{"formula": "diamond-cubic Ge", "sg": "Fd3̄m, no. 227", "case": "point defect B_Ge, at the experimental lattice parameters, charge state -1", "xc": "DFT (r2SCAN)", "remark": "such values missed their lab check; one k-point can split like atoms by about 0.3 eV", "initial-state Ge 2p BE shift vs. the perfect crystal (avg. of 4 atoms, 2.1 Å from defect center) [eV]": -0.26, "initial-state Ge 2p BE shift vs. the perfect crystal (avg. of 11 atoms, 3.9 Å from defect center) [eV]": -0.22, "initial-state Ge 2p BE shift vs. the perfect crystal (avg. of 4 atoms, 4.7 Å from defect center) [eV]": -0.23}
{"formula": "zinc blende SiGe", "sg": "F4̄3m, no. 216", "case": "point defect Cᵢ, chemically ordered alloy, defect charge 0", "xc": "DFT (r2SCAN)", "remark": "such values missed their lab check; one k-point can split like atoms by about 0.3 eV", "initial-state Ge 2p BE shift vs. pristine bulk (one atom, 1.9 Å from defect center) [eV]": 0.30, "initial-state Ge 2p BE shift vs. the perfect crystal (avg. of 4 atoms, 3.3 Å from defect center) [eV]": -0.25, "initial-state Ge 2p BE shift vs. the perfect crystal (avg. of 2 atoms, 3.8 Å from defect center) [eV]": 0.23, "initial-state Ge 2p BE shift vs. pristine bulk (one atom, 4.0 Å from defect center) [eV]": 0.12, "initial-state Ge 2p BE shift vs. pristine bulk (one atom, 4.1 Å from defect center) [eV]": 0.13}